NiAs-type PtSn (P63/mmc), Zn substituting for Sn, 1 in 24 by r2SCAN meta-GGA => a 4.130 Å, c 5.462 Å, average of the 6 shortest interatomic distances from the doping site 2.699 Å, relative variation of the volume per atom -0.662 %
rhombohedral SrNiF6 (11-20) surface (R-3m, rhombohedral), 3.6 Å thin film by HISS => theoretical direct band gap 5.264 eV
tetragonal Cs2TaOCl5 (I4mm, tetragonal) by r2SCAN meta-GGA => a 7.105 Å, c 10.85 Å
tetragonal Cs2TlVSe4 (001) surface (I-42m, tetragonal), 11.5 Å thin film by PET-OMAD-S+D3(BJ) (machine-learned potential) => surface formation energy 0.4 J m⁻²
hexagonal Sc3Pd2Zn3 (10-10) surface (P-62m, hexagonal), 6.0 Å thin film by r2SCAN meta-GGA => mean nearest-neighbor separation 2.699 Å, film thickness t from the outermost nuclear positions 4.292 Å, separation of the closest pair of atoms 2.664 Å
tetragonal Rb2K2Mg4BiSb3 (I4mm, tetragonal) by PET-OMAD-S (machine-learned potential) => VRH shear modulus G 12.71 GPa, VRH Young's modulus 31.58 GPa, maximum zone-centre vibrational frequency of the computational cell 254.2 cm-1, alloy formation enthalpy from the P4mm parent compounds RbKMg2Bi2 and RbKMg2Sb2 1.028 meV atom⁻¹, ν (Hill average) 0.242, speed of sound (longitudinal, polycrystalline) 3.092 km/s
tetragonal Ga2SiSe (110) surface (I-42d, tetragonal), 10.0 Å thin film by r²SCAN+rVV10 => ionization potential (IP) 5.2 eV
ZnVO3 (Cmcm), Cl substituting for O (4-fold site), 1 in 18 by HSE06 hybrid DFT => theoretical electronic gap between occupied and empty levels 0.842 eV, net spin magnetic moment per cell 7 μ_B, largest on-site spin moment 1.355 μ_B
orthorhombic LiSc2NbN4 (Fmm2, orthorhombic), Va_N^{0} (next to 2 Li, 2 Nb and 2 Sc), 32-atom supercell, elemental reference states by HSE06 hybrid DFT (remark: doubtful: it includes the strain energy of another functional's geometry) => E_f 2.7 eV
tetragonal Pt2Ni3Cu (P4/mmm, tetragonal) by EAM (force field) => VRH shear modulus G 56.33 GPa, VRH Young's modulus 152.7 GPa, elastic tensor component C11 253.4 GPa, elastic tensor component C12 116.8 GPa, elastic tensor component C13 159.4 GPa, elastic tensor component C33 211.8 GPa
tetragonal RhPt3 (100) surface (I4/mmm, tetragonal), 9.7 Å thin film by DFT (PBEsol) => density of electronic states g(E) within roughly 0.2 eV on either side of the Fermi level 1.810 states/eV per atom
hexagonal MgCu2In (P6_3/mmc, hexagonal), Mg_Cu^{0}, 32-atom supercell, elemental reference states by OFR2 (remark: doubtful: it includes the strain energy of another functional's geometry) => E_f 0.4 eV
rhombohedral Ta4Nb3C7 (R-3m, rhombohedral) by MACE-MPA-0 (machine-learned potential) => compression modulus 363 GPa
Au4Cu (I4/mmm), neutral Au vacancy (next to 8 Au and 4 Cu), 25-atom cell by r2SCAN meta-GGA => average outward relaxation of the first-neighbor shell around the defect -0.054 Å, maximum atomic displacement in the host lattice 0.069 Å
CsAuS (Cmcm), (100) surface, 10.4 Å film by r2SCAN meta-GGA => surface formation energy 0.2 J m⁻²
orthorhombic ordered ZrFe4Si0.5Ge1.5 (Amm2, orthorhombic) by rMS-RPBEl => magnetization M 0.6 Bohr magnetons per atom
trigonal Ta3MoZn8 (P3m1, trigonal), Va_Zn^{0} (site 2 of 4), 36-atom host supercell by r2SCAN meta-GGA => density of electronic states g(E) within roughly 0.4 eV on either side of the Fermi level 0.451 states/eV per atom
rhombohedral Fe4Ni (10-11) surface (R-3m, rhombohedral), 8.4 Å thin film by DFT (PBEsol) => electron work function 4.5 eV
cubic Mg3BeTe4 (P-43m, cubic) by HSE06@PBE => theoretical VBM–CBM gap 3.2 eV
rhombohedral ordered Ga0.625Al0.375N (R3m, rhombohedral), B_Ga (site 4 of 5), dopant: B, 5% by HSE12 => theoretical maximum gap around the Fermi energy 3.967 eV, theoretical electronic gap between occupied and empty levels 3.967 eV
Cd2SnSiP4 (I-4), (100) surface, 11.5 Å film by HISS => theoretical direct band gap 1.712 eV
tetragonal ordered ZrSiTe0.5S0.5 (P4mm, tetragonal) by OFR2 => mean atomic volume 19 Å³/atom
tetragonal IrNi5Zn4 (101) surface (P4/mmm, tetragonal), 5.2 Å thin film by HSE06 hybrid DFT (remark: doubtful: the cells may differ in a second way, such as a distortion that only some of them made, so their differences needn't come from the stated change) => density of electronic states g(E) within roughly 0.2 eV on either side of the Fermi level 0.522 states/eV per atom
tetragonal PbTiO3 (P4mm), P substituting for Pb, 1 in 8 by PBEsol+U (remark: doubtful) => net spin magnetic moment per cell 0.000 μ_B, largest on-site spin moment 0.002 μ_B